First-principles data

formula  case  method  remark  result
free pair of neutral chlorine and iridium atoms  zero of energy at infinitely separated atoms, lowest electronic state obtained  scalar-relativistic PBE0  not checked against measurements; lacks spin-orbit coupling, which matters here  energy relative to the separated atoms at R = 1 Å 130.4 eV; energy relative to the separated atoms at R = 1.1 Å 79.57 eV; energy relative to the separated atoms at R = 1.2 Å 48.40 eV; energy relative to the separated atoms at R = 1.3 Å 28.83 eV; energy relative to the separated atoms at R = 1.4 Å 16.34 eV; energy relative to the separated atoms at R = 1.5 Å 8.358 eV
clean Rh(111) surface  O atom (bonded to C, and to 2 Rh of the surface) of intact adsorbed acetone, at a coverage of 1.01/nm²  PBEsol ΔSCF on r2SCAN+rVV10 geometries  not checked against measurements  core-level O 1s binding-energy shift (relative to O bonded to C in gaseous acetone, after adding the adsorbate-free surface's work function) -1.90 eV
the gas-phase reaction Al(NMe2)3 + H2O → Al(NMe2)2(OH) + HNMe2  -  r2SCAN-D4//PBE0-D3(BJ)  not checked against measurements  reaction enthalpy at 298 K -49.9 kJ/mol
non-crystalline SrTiO3  reaction Sr-O + H2O → Sr-OH + H-O of one molecule with one Sr-O bond, at a representative 2.65 Å Sr–O bond, with the attacked Sr coordinated by 7 O, and the leaving O by 1 Ti and 3 Sr at 101°, 116° and 125° to that bond  r2SCAN+rVV10  not checked against measurements; a learned potential made the glass; other bonds change too; the search is unsure in glasses with a metal  ΔE(free molecule + empty glass → pre-reaction complex) 0.05 eV
HNMe2 adsorbed on Si0.5Ge0.5(100)-(2×1), with one Cl on each dimer atom  coverage 0.82 per nm², intact  r2SCAN+rVV10  one random arrangement of the alloy; a bond of the surface opens  adsorption-induced deformation energy of the surface 1.80 eV; adsorbate strain energy (distortion/interaction analysis) 0.10 eV; adsorbate-surface interaction energy E_int at the adsorbed geometry -2.49 eV; E_ads,nl (nonlocal dispersion part of the adsorption energy) -0.41 eV
HfO2 with the monoclinic P21/c structure and 12.5% cationic substitution by Ti  unstressed, disorder represented by a single Hf28Ti4O64 quasirandom cell  LDA  not checked against measurements  direction-averaged optical permittivity 5.28
F⁻ formation from gaseous RuF2Cl by electron-induced ion-pair dissociation, leaving RuFCl⁺  -  PBE0-D3(BJ)//ωB97X-D3(BJ)  not checked against measurements  thermochemical threshold E_th(0 K) 10.16 eV
the reaction Ru(CH2CHCHCH2)(PhEt)(g) + 32 O3(g) → Ru(s) + 12 CO2(g) + 32 O2(g) + 8 H2O(g)  PhEt: ethylbenzene  RPBE//rev-vdW-DF2  this method missed its lab check, putting depositions too far uphill  electronic energy of reaction -113.30 eV; Gibbs free energy change at 200 °C for gaseous reactants and products each at 1 bar -125.91 eV; Gibbs free energy change at 300 °C for gaseous reactants and products each at 1 bar -128.65 eV; Gibbs free energy change at 400 °C for gaseous reactants and products each at 1 bar -131.33 eV